compound & space group & system & expt. & method & remark & E$_{f}$ [eV atom⁻¹] \\
\hline
orthorhombic HfZrB$_{4}$ & Pmma & 2/2 superlattice & - & hybrid DFT (HSE06) & doubtful: it includes the strain energy of another functional's geometry & -1.10 \\
tetragonal BaTeSe$_{2}$ & P4mm & - & - & hybrid DFT (HSE06) & doubtful: it includes the strain energy of another functional's geometry & -1.11 \\
rhombohedral TlGaPAs & R3m & - & - & WC & doubtful: it includes the strain energy of another functional's geometry & -0.03 \\
rhombohedral magnesium zirconate & R$\bar{3}$ & - & - & DFT (PBEsol) & - & -3.15 \\
monoclinic ZrPtSSe$_{3}$ & Pm & - & - & r2SCAN+D3(BJ) & - & -0.97 \\
La6CuAuGa4 & I4/mmm & - & - & SOGGA & - & -0.49 \\
hexagonal Sc$_{2}$WB$_{6}$ & P6/mmm & - & - & DFT (LDA) & - & -0.88 \\
orthorhombic Ti$_{4}$Pt$_{4}$Pb$_{3}$Si & Amm2 & - & - & WC & doubtful: it includes the strain energy of another functional's geometry & -0.62 \\
SiSe2 & P21/c & - & SiSe2 (phase not stated): formation enthalpy -177.6 kJ/mol, or -0.6136 eV/atom (single crystal, 298.15 K, fluorine combustion calorimetry) & SCAN+rVV10 & - & -0.48 \\
rhombohedral CsBiSTe & R3m & - & - & PBEsol+D3(BJ) & doubtful: it includes the strain energy of another functional's geometry & -0.75 \\
MgLaRh4 & F-43m & - & - & DFT (PBEsol) & - & -0.41 \\
MgV2Br6 & C2/m & - & - & rVV10 & not the ground state & -1.32 \\